Calculated properties

DFT (r2SCAN) gives MoTa2VO8 (Cm) (+1% biaxial strain in the (001) plane) an electronic DOS in a window of about ±0.4 eV centered on the Fermi energy of 0.234 states/eV per atom, a spin polarization P close to the Fermi level of -4.47 % and a max. atomic spin moment m_s of 1.564 μB.
DFT (PBEsol) predicts that NbTi3Ge4Si4 (C2) has an electronic DOS in a window of about ±0.4 eV centered on the Fermi energy of 0.307 states/eV per atom.